Simulation summary

Task: estimate the PBE+D3(BJ) result for Mg2PI (space group R3m, #160).
Answer: volume 29 Å³ per atom

Q: What does DFT-PBEsol give for AlBP2 (space group P3m1, #156)?
A: The volume is 16 Å³ per atom.